First-principles data

formula & symmetry & theory & remark & effective mass of electrons [m0] \\
\hline
rhombohedral Cs$_2$PbSe$_2$O$_8$ & R$\bar{3}$m, No. 166 & r2SCAN-L & - & 0.71 \\
monoclinic ordered GaAlTe$_{2.5}$Se$_{0.5}$ & Cm, No. 8 & DFT (LDA) & doubtful & 0.41 \\